{"formula": "freestanding (101)-oriented HfO2 thin film 12 cation layers thick, cut from the ferroelectric orthorhombic Pca2_1 phase", "case": "polar c axis, bare surfaces", "xc": "PBEsol on r²SCAN+rVV10 geometries", "remark": "not checked against measurements; it may have no barrier to the lower form; only metastable", "vacuum level difference between the polar faces (positive minus negative) [eV]": -3.78}
{"formula": "freestanding (101)-oriented ZrO2 thin film 8 cation layers thick, cut from the ferroelectric orthorhombic Pca2_1 phase", "case": "c as the polar axis, 3 O removed from each side per 37 Å² cell, 2 F added for every O removed", "xc": "PBEsol on r²SCAN+rVV10 geometries", "remark": "not checked against measurements; it may have no barrier to the lower form; only metastable", "vacuum level difference between the polar faces (positive minus negative) [eV]": -0.95}